First-principles data

InVC2 (space group P3m1)
functional: LDA
density of states within about 0.4 eV of the Fermi level: 0.372 states/eV per atom

Pd5PtGe3 (space group Amm2), (010) surface, 11.5 Å film
functional: PBE
work function: 4.5 eV

orthorhombic PtNiSi₂ (space group Pmn2₁), neutral vacant nickel site (VNi), calculated in a cell of 32 atoms
functional: PBE
density of states within about 0.4 eV of the Fermi level: 0.306 states/eV per atom

orthorhombic ordered Hf₀.₅Ti₁.₅N (space group Amm2), (010) surface, 13.9-Å-thick slab
functional: PBEsol
surface energy: 2.4 J/m2

ThPt2Si2 (space group Immm), neutral Pt vacancy, under -1.2% of biaxial strain in the (100) plane, 25-atom cell
functional: PBEsol
mean outward shift of the defect site's first shell of neighbours: -0.075 Å
largest shift of a host atom: 0.121 Å

trigonal ordered In₀.₅Ga₀.₅Se₀.₅Te₀.₅ (space group P3m1)
functional: PBE+D3(BJ)
formation energy: -0.4 eV/atom

rhombohedral ordered Mg₀.₅Zn₀.₅O (space group R-3m)
functional: PBE+D3(BJ)
volume: 10 Å³/atom

hexagonal ordered Ta₀.₅Nb₀.₅N (space group P-6m2), (11-20) surface, 4.4-Å-thick slab
functional: LDA
work function: 4.2 eV